Computed values

At the r²SCAN level, neutral Pd on the Co site (Pd_Co) in CaCoPdGe₂ (I4̄m2) (supercell of 25 atoms) shows an electronic density of states near the Fermi level (within about 0.4 eV) of 0.454 states/eV per atom, a spin polarisation near the Fermi level of 0.90 %, a total magnetization of the cell of 5.414 μ_B and a maximum spin magnetic moment on a single atom of 1.364 μ_B.

According to optPBE-vdW, Ru substituting for Fe (site 2 of 2) in 6H-BaFeO3 (P63/mmc) (1 in 6) (remark: doubtful: the cell isn't fully relaxed) has an electronic density of states near the Fermi level (within about 0.4 eV) of 0.355 states/eV per atom, a spin polarisation near the Fermi level of -26.76 %, a total magnetization of the cell of 19.28 μ_B and a maximum spin magnetic moment on a single atom of 3.550 μ_B.

At the PBEsol level, Mg₃Pt₃Zn₂ (P6₃/mcm) shows an electronic density of states near the Fermi level (within about 0.4 eV) of 0.355 states/eV per atom.

According to HSE12, BaSr₂Y₃Ag₃In₃ (Imm2) has an electronic density of states near the Fermi level (within about 0.4 eV) of 0.495 states/eV per atom.